Simulation summary

## non-crystalline InGaZnO4, reaction Ga-O + NH3 → Ga-NH2 + H-O of one molecule with one Ga-O bond, clean amorphous host at a representative Ga–O bond (1.84 Å), attacked Ga environment 4 O, leaving O environment 2 Ga + 1 Zn at 111° and 113° to the bond
r2SCAN+rVV10 results
remark: a learned potential made the glass
Bader charge on the attacked Ga atom: 1.89 e
partial charge (Bader) on the leaving O: -1.28 e